Calculated properties

Pr5B2C5 (P4/ncc), (001) surface, ending in Pr4C over 4 C; r²SCAN; surface energy: 1.18 J/m^2
(110) Au2Tl2P2Se6 surface (C2/m), outermost layer Se, subsurface Tl; r²SCAN+rVV10; surface energy: 0.23 J/m^2
ZrTaSb (I4/mmm), (001) surface, ending in Zr over Sb; r²SCAN; surface energy: 1.01 J/m^2
(101) Ti2Ba3S7 surface (I4/mmm), outermost layer a half-occupied layer of S, subsurface TiS, S and Ba; r²SCAN; surface energy: 0.47 J/m^2
Ba4Nb2O9 (P63/m), (10-10) surface, ending in 2 Ba (out of Ba2Nb2) over 2 O, O, O, 2 Nb (out of Ba2Nb2) and 2 O; r²SCAN; surface energy: 0.82 J/m^2
SrTaF7 (P21/m), (010) surface, ending in F over F and SrTaF3; r²SCAN; surface energy: 0.31 J/m^2
(010) Gd2SiO5 surface (P21/c), outermost layer O, subsurface GdO; r²SCAN; surface energy: 1.02 J/m^2
(110) InNi3N surface (Pm-3m), outermost layer a half-occupied layer of Ni, subsurface NiInN; r²SCAN; surface energy: 1.57 J/m^2
(110) RhRu2LaB2 surface (Cmmm), outermost layer a half-occupied layer of LaRu, subsurface B; r²SCAN; surface energy: 2.22 J/m^2
(110) PdAg2F6 surface (P42/mnm), outermost layer F, subsurface 2 F; r²SCAN; surface energy: 0.31 J/m^2
YFeCo3B (P6/mmm), (10-11) surface, ending in half a plane of Y over Fe; r²SCAN; surface energy: 2.20 J/m^2
(110) Al2Ca3N4 surface (C2/c), outermost layer Ca, subsurface N; r²SCAN; surface energy: 1.45 J/m^2
W2FeB2 (P4/mbm), (201) surface, ending in B over W; r²SCAN; surface energy: 2.99 J/m^2
(112) BaTe2 surface (I4/mcm), outermost layer a half-occupied layer of Ba2Te2, subsurface Te; r²SCAN+rVV10; surface energy: 0.51 J/m^2
NbRhSi (Pnma), (001) surface, ending in Rh over Si; r²SCAN; surface energy: 2.77 J/m^2
BaPt (P63/mmc), (10-11) surface, ending in half a plane of Pt over Ba; r²SCAN; surface energy: 0.74 J/m^2
(101) zircon-type EuAsO4 surface, outermost layer Eu, subsurface 2 O; r²SCAN; surface energy: 0.99 J/m^2
(10-11) hcp Ho surface (P63/mmc), outermost layer Ho, subsurface Ho; r²SCAN; surface energy: 1.07 J/m^2
V8Cr2Ir (C2/m), (40-3) surface, ending in V8Cr2Ir over V8Cr2Ir; r²SCAN; surface energy: 3.03 J/m^2
(01-1) MoLuO4Br surface (P-1), outermost layer O, subsurface Br and Lu; r²SCAN; surface energy: 0.45 J/m^2
(100) ZrSb2 surface (Pnnm), outermost layer Sb, subsurface Zr; r²SCAN; surface energy: 0.90 J/m^2
(100) C4H5LiO2 surface (C2/c), outermost layer H, subsurface HC; r²SCAN+rVV10; surface energy: 0.09 J/m^2
Ag2Cu2TeO6 (C2/m), (001) surface, ending in half a plane of Ag over 2 O; r²SCAN; surface energy: 0.78 J/m^2
(100) Ga8Ag3Y3 surface (Immm), outermost layer Ga8Ag3Y3, subsurface Ga8Ag3Y3; r²SCAN; surface energy: 1.12 J/m^2
PbPo (Fm-3m), (100) surface, ending in PbPo over PbPo; r²SCAN+rVV10; surface energy: 0.32 J/m^2
(110) Al2Zr3O surface (P4132), outermost layer a half-occupied layer of Zr2O2, subsurface Zr; r²SCAN; surface energy: 2.07 J/m^2
(100) Sr3Li2 surface (P42/mnm), outermost layer Sr, subsurface Sr and 2 Li; r²SCAN; surface energy: 0.44 J/m^2
(101) PdVTi2 surface (P4/mmm), outermost layer a half-occupied layer of V, subsurface Ti; r²SCAN; surface energy: 2.16 J/m^2
Ga4Sb3As (P-43m), (100) surface, ending in half a plane of Sb over 2 Ga; r²SCAN+rVV10; surface energy: 0.86 J/m^2
(012) MoHf2O6 surface (P-1), outermost layer O, subsurface O and Hf2MoO2; r²SCAN+U; surface energy: 1.22 J/m^2
(31-1) Cr2Nb2C3 surface (C2/m), outermost layer Cr, subsurface Nb2C3; r²SCAN; surface energy: 1.90 J/m^2
(110) SrB4S7 surface (Pmn21), outermost layer B, subsurface S; r²SCAN; surface energy: 0.48 J/m^2